Calculated properties

1. amorphous InGaZnO4 quenched at 270 K/ps, Zn atom (bonded to 3 O; 3.43 Å from the defect) at interstitial H (charge -1; as H on metal; nearest metals In at 1.7 Å, Zn at 3.0 Å, Ga at 3.2 Å, Zn at 3.4 Å and Zn at 3.5 Å): LAK on r²SCAN geometries (remark: such values missed their lab check; a learned potential made the glass; usually not the lowest form at this charge) ⁶⁷Zn NQCC (C_Q) 49.5 MHz